Calculated properties

SnZnLi2S3Se (space group P1, triclinic) was studied in r²SCAN+SOC, where its hole mass (harmonic mean over directions) equals 0.592 m_e.
AlIn4As4Sb (space group R3m, rhombohedral) was studied in optB88-vdW, where its formation energy equals -0.24 eV per atom.
NiAlGe (space group F-43m) (at 12 GPa) was studied in PET-OMAD-S (machine-learned potential), where its lowest optical phonon at the zone centre (negative if imaginary) equals 251.4 cm⁻¹.
the Cu-In-Al compound Cu6InAl (space group P-6m2, hexagonal) was studied in DFT-HSE06, where its calculated band gap equals 0.00 eV.